r²SCAN+rVV10 gives Pb4H8N2S2 [C2/c] a hole effective mass mh* harmonically averaged over directions of 0.572 m_e.
SCAN+rVV10 predicts that pyrite-type SiN2 (remark: doubtful) has a hole effective mass mh* harmonically averaged over directions of 0.710 m_e.
mTASK predicts that BaZnGe2O6 [R-3] (remark: doubtful) has a hole effective mass mh* harmonically averaged over directions of 2.155 m_e.
HSE06 hybrid DFT predicts that silver lanthanum gallium oxide (Ag3LaGa2O6) [C2/m] (ε_[100] = -2%, uniaxial) (remark: doubtful) has a hole effective mass mh* harmonically averaged over directions of 1.210 m_e.
BLYP gives wurtzite-stannite Cu2ZnSnS4 a hole effective mass mh* harmonically averaged over directions of 0.298 m_e.
DFT-LDA gives calcium titanium oxide (CaTiO3) [P4/mbm] a hole effective mass mh* harmonically averaged over directions of 1.089 m_e.
MS0 gives Li2GeBr4 [I4/mmm] a hole effective mass mh* harmonically averaged over directions of 0.179 m_e.
r2SCAN meta-GGA predicts that gallium selenide (GaSe2) [P1] has a hole effective mass mh* harmonically averaged over directions of 1.385 m_e.
DFT (PBEsol) gives cesium gallium telluride (CsGaTe2) [Ama2] a hole effective mass mh* harmonically averaged over directions of 0.565 m_e.
WC gives NaAgTlPO4 [I-4] a hole effective mass mh* harmonically averaged over directions of 2.012 m_e.
DFT (PBEsol) gives PbMg4Se2Te3 [I-4m2] a hole effective mass mh* harmonically averaged over directions of 1.210 m_e.
DFT-LDA predicts that C4H2N4S4 [C2/c] (under an applied pressure of 6 GPa) has a hole effective mass mh* harmonically averaged over directions of 2.253 m_e.
DFT-LDA predicts that C8H9N3O2Se2 [P-1] (remark: doubtful) has a hole effective mass mh* harmonically averaged over directions of 7.714 m_e.
DFT (PBEsol) predicts that CsLuCl2Br2 [R3m] (under an applied pressure of 2 GPa) has a hole effective mass mh* harmonically averaged over directions of 1.453 m_e.
r²SCAN+D3(BJ) gives Kr [Fm-3m] ((111)-plane biaxial strain: +1%) (remark: doubtful) a hole effective mass mh* harmonically averaged over directions of 2.194 m_e.
r2SCAN meta-GGA predicts that zinc tin oxide (ZnSnO3) [P4/mbm] has a hole effective mass mh* harmonically averaged over directions of 1.574 m_e and a median energy of optical transitions of 7.640 eV.
r2SCAN meta-GGA gives barium bismuth oxide (Ba3Bi4O9) [R32] a hole effective mass mh* harmonically averaged over directions of 0.504 m_e.
DFT (PBEsol) gives rubidium lanthanum yttrium oxide (Rb2LaYO4) [P2/m] (lattice fixed to that of K2LaYO4) a hole effective mass mh* harmonically averaged over directions of 0.991 m_e and a median energy of optical transitions of 9.026 eV.
BEEF-vdW gives GaAl3SbPAs2 [Imm2] (Imm2 order with 100% unlike pairs) a hole effective mass mh* harmonically averaged over directions of 0.219 m_e.
DFT (PBEsol) predicts that CsKTeSe [P3m1] (ε_[11-20] = -1.2%, uniaxial) has a hole effective mass mh* harmonically averaged over directions of 1.503 m_e, an E(ε) − E(0) of 0.338 meV/atom and a stress along the uniaxial loading direction (positive for tension) of -0.186 GPa.
r²SCAN+rVV10 predicts that HgZn6Se7 [R3m] has a hole effective mass mh* harmonically averaged over directions of 0.337 m_e.
mTASK gives β-KrF2 (under an applied pressure of 1 GPa) a hole effective mass mh* harmonically averaged over directions of 2.264 m_e.
r²SCAN+D3(BJ) gives As2S2Se [R-3m] (+1.5% biaxial strain in the (0001) plane) a hole effective mass mh* harmonically averaged over directions of 0.475 m_e, an E(ε) − E(0) of 4.131 meV/atom and a half-trace of the in-plane stress tensor (compression negative) of 2.086 GPa.
rMS-RPBEl predicts that RbAgSiCl6 [P312] (remark: doubtful) has a hole effective mass mh* harmonically averaged over directions of 4.878 m_e.